| Formula | Space group | Method | net magnetization [Bohr magnetons per atom] |
|---|---|---|---|
| Fe7Ni2 | P-3m1 | SOGGA11 | 2.19 |